Calculated properties

| Formula | Symmetry | Functional | Hole-band spin splitting [meV] | Spin-splitting energy ΔE (CB) [meV] | Conduction-band spin-splitting coefficient α [eV Å] |
|---|---|---|---|---|---|
| Ag1 Cd1 Rb1 Te2 | I-4m2, No. 119 | r2SCAN + spin-orbit coupling | 0.00 | 0.00 | 0.12 |